First-principles data

HSE06-D3(BJ)//r2SCAN+rVV10 predicts that the etch step (*O)2SiF2 + CF4(g) → (*O)SiF3 + *OCF3 (CF4 breaking the Si-O back bond; once the site has reacted with 1 HF) on α-cristobalite SiO2(101) slab terminated with F at an areal density of 4.9 nm⁻² (cell area 1.63 nm²) (remark: r2SCAN+rVV10 missed its lab check on barriers) has a reaction barrier measured from the adsorbed initial state of 3.63 eV, a saddle-point energy relative to the separated-reactant asymptote of 3.49 eV, a backward activation energy Ea,b of 2.76 eV and a largest energy rise from any state to a later one on the reaction profile (overall barrier) of 3.63 eV.